rhombohedral KNbO3 (R3m) / GGA-PBE / elastic constant C33 190.8 GPa / elastic constant C44 24.37 GPa / Poisson's ratio (Voigt–Reuss–Hill average) 0.360 / polycrystalline P-wave velocity 5.600 km/s / S-wave velocity of the polycrystalline material 2.618 km/s / elastic Debye temperature θD 369.3 K
orthorhombic ordered Cd0.8Hg0.2Se0.4Te0.6 (Imm2, orthorhombic), +0.5% biaxial strain parallel to (100) / GGA-PBE / atomic volume 34.3 Å³ per atom
tetragonal CaMg2Pb (P4/mmm, tetragonal) / GGA-PBEsol / atomic volume 27.1 Å³ per atom
monoclinic Si8C5Ge3 (Pm, monoclinic), at 20 GPa / GFN1-xTB (tight binding) / calculated electronic band gap 0.00 eV